Calculated properties

Q: What does LDA give for a (1 0 0)-oriented KLiTe<sub>2</sub>Zn surface [No. 12] (18.0 Å film)?
A: The CBM depth below vacuum is 2.63 eV.

Q: What does r2SCAN+rVV10 give for a (11-20)-oriented beta-CN<sub>2</sub>Sr surface (5.9 Å film)?
A: The CBM depth below vacuum is 1.28 eV.